Simulation summary

compound; symmetry; case; method; remark; result
NiSi; Pnma; Li on Ni's site, rich limits set by the pure elements or spontaneous vacancies, ignoring other compounds; r²SCAN; not checked against measurements; "E_sol(Li), Ni-rich, μ_Li = E_bulk(Li) 1.77 eV; E_sol(Li), Si-rich, μ_Li = E_bulk(Li) 0.82 eV"
amorphous sp²-bonded BN; -; one HCl molecule, at one cell's lowest site, centred 2.63 Å from the nearest atom of the undisturbed glass, closest contact H to N 1.47 Å; r²SCAN+rVV10; "not checked against measurements; the glass is a bond-switching model; for the intact gas, which may also react with the glass"; "incorporation energy relative to the isolated gas species (negative if bound) -0.15 eV; E_sol(with ZPE) − E_sol(without ZPE) 0.04 eV"
amorphous SiO2 containing one OH for every six silicon atoms (simulated as Si36O75H6); -; one H2O molecule, most favorable site in one cell, center to nearest glass atom 2.56 Å before insertion, shortest contact after insertion 1.72 Å for O–H; PBE0-D3(BJ) on r²SCAN+rVV10 geometries; "not checked against measurements; the glass is a bond-switching model"; incorporation energy relative to the isolated gas species (negative if bound) -0.68 eV
phosphosilicate glass with one P to eight Si (modelled as Si32P4O74); -; one triplet O2 molecule, at one cell's lowest site, centred 3.21 Å from the nearest atom of the undisturbed glass, closest contact O to O 3.22 Å; r²SCAN on r²SCAN+rVV10 geometries; "not checked against measurements; the glass is a bond-switching model; the search can miss sites where the gas takes an electron or reacts"; incorporation energy relative to the isolated gas species (negative if bound) -0.13 eV
an extra In atom in amorphous Ti37Al27C36; -; relaxed from the largest voids, mean over sites; PBEsol on r²SCAN geometries; "not checked against measurements; a learned potential made the glass"; formation energy in the In-rich limit (bulk In reference) 0.98 eV
an extra Rh atom in amorphous Al2O3; -; charge 0, mean over cells' lowest sites; DD-PBE0 on r²SCAN geometries; "not checked against measurements; a learned potential made the glass"; E_sol vs. isolated Rh atom -1.37 eV
excess Sr atom in non-crystalline Al2O3; -; total cell charge 0, mean over cells of the lowest-energy site; DD-PBE0 on r²SCAN geometries; "not checked against measurements; a learned potential made the glass; the glass settled further in some cells; charge or spin leaves the guest in some cells"; E_sol vs. isolated Sr atom -1.11 eV
W; Im-3m; Ni substitutional (Ni_W); RPBE on r²SCAN geometries; not checked against measurements; Ni defect formation energy (reference: elemental bulk Ni) 1.05 eV